At the PBE0 level, Li8HfO6 (lithium hafnium oxide) [R-3] shows a calculated smallest direct gap of 7.958 eV.
According to HSE06 hybrid DFT, zinc-blende AlSb (-1% axial strain in the [111] direction) has a calculated smallest direct gap of 2.313 eV. When unstrained AlSb (F-43m) is measured, the smallest direct gap is 2.15 eV.
At the HSE06 hybrid DFT level, GaSe [P-6m2] shows a calculated smallest direct gap of 1.680 eV. In experiments on it, the smallest direct gap is 2.03 eV (ε, single crystal, optical absorption).
At the GW (G0W0@PBE) level, Ga2AlAs3 (gallium aluminum arsenide) [P3m1] ((0001) biaxial strain, ε = +2.4%) shows a calculated smallest direct gap of 0.681 eV.